DFT results

- TaTi (space group R-3m): SCAN (remark: doubtful: it includes the strain energy of another functional's geometry) energy relative to the P-6m2 phase -11.80 meV atom⁻¹
- SbSi (space group Fm-3m): r2SCAN (remark: doubtful: it includes the strain energy of another functional's geometry) energy relative to the P-6m2 phase -487.1 meV atom⁻¹
- CoRh (space group Pm-3m): LDA (remark: doubtful: it includes the strain energy of another functional's geometry) energy relative to the P-6m2 phase 186.3 meV atom⁻¹
- 4H-SiC (space group P63mc), started as P63mc (form 1): PET-MAD-S 1.6 (machine-learned potential) (remark: doubtful: it includes the strain energy of another functional's geometry) energy relative to the P-6m2 phase -516.9 meV atom⁻¹
- h-BN (space group P63/mmc): r2SCAN (remark: doubtful: it includes the strain energy of another functional's geometry) energy relative to the P-6m2 phase 1.76 meV atom⁻¹
- LuY (space group Pm-3m): SevenNet-l3i5 (machine-learned potential) energy relative to the P-6m2 phase 65.09 meV atom⁻¹
- B2 CoTi (space group Pm-3m): WC (remark: doubtful: it includes the strain energy of another functional's geometry) energy relative to the P-6m2 phase -373.8 meV atom⁻¹
- GaSe (space group Fm-3m): PBE+D3(BJ) (remark: doubtful) energy relative to the P-6m2 phase 150.5 meV atom⁻¹
- CsCl-type RhTi: PET-OMAD-S (machine-learned potential) energy relative to the P-6m2 phase -231.3 meV atom⁻¹
- beta-indium monoselenide (space group P6_3/mmc): r2SCAN (remark: doubtful: it includes the strain energy of another functional's geometry) energy relative to the P-6m2 phase -1.28 meV atom⁻¹
- TiCu (space group R-3m): PET-OMat-S (machine-learned potential) energy relative to the P-6m2 phase 0.58 meV atom⁻¹
- AlInN2 (space group Pna2_1): PET-OMAD-S+D3(BJ) (machine-learned potential) energy relative to the P-6m2 phase -336.8 meV atom⁻¹
- β-gallium(II) sulfide, started as P63/mmc: MS2 (remark: doubtful: it includes the strain energy of another functional's geometry) energy relative to the P-6m2 phase -0.72 meV atom⁻¹
- gamma-TiAl (space group P4/mmm): EAM (force field) energy relative to the P-6m2 phase -107.4 meV atom⁻¹